DFT results

AgBi₂F₈ in C2/m, no. 12 / r2SCAN shifted to the HSE06 gap / refractive index at long wavelengths 1.89 / electronic permittivity 3.58 / refractive index at 589 nm 2.18 / birefringence at long wavelengths 0.204 / birefringence at 589 nm 0.512 / onset of direct absorption at 1 per μm 2.21 eV